First-principles data

La<sub>2</sub>Fe<sub>2</sub>O<sub>3</sub>S<sub>2</sub> in I4/mmm (-2.4% uniaxial strain along [110]) was studied in PBEsol+DMFT, where its long-time d-shell moment in the paramagnet (maximum over sites) equals 3.781 μB and its maximum instantaneous local moment of a d shell equals 3.813 μB.